We ran r2SCAN+rVV10 on CaSb3O4Br3 in I4mm and found that its Br 4p PDOS per atom integrated over occupied states is 5.5 and its centre of gravity of the occupied Br 4p states with respect to the top of the valence band is -2.26 eV. We ran DFT (r2SCAN) on SrHfO3 in P4/mbm and found that its electron effective mass in the ab plane is 0.67 m₀ and its electron effective mass along the c axis is 0.37 m₀. We ran DFT (r2SCAN) on Ca2AgZn3Ge4 in P-4m2 and found that its (ρλ)_max (worst transport axis) is 58.7 ×10⁻¹⁶ Ω m². When C12H11NO4 in P-1 is calculated with r2SCAN+rVV10, the average volume per atom is 9.1 Å³ per atom.